Computed values

Within PET-OMAD-S (machine-learned potential), C54 TiGe2 (space group Fddd, #70) (uniaxial strain ε = -1% along [001]) (remark: without LO-TO splitting) is found to have an ω_max(Γ) of 323 cm⁻¹.
Hg2MgSe2Te (space group Immm, #71) was studied in r2SCAN (remark: without LO-TO splitting), where its ω_max(Γ) equals 174 cm⁻¹.
ScPd2Ag (space group P4/mmm, #123) (in the ScPd2Cu lattice) was studied in HSE06 (remark: without LO-TO splitting), where its ω_max(Γ) equals 246 cm⁻¹.
Within PET-OMat-S+D3(BJ) (machine-learned potential), BiMoN3 (space group Pmc21, #26) (remark: without LO-TO splitting) is found to have an ω_max(Γ) of 932 cm⁻¹.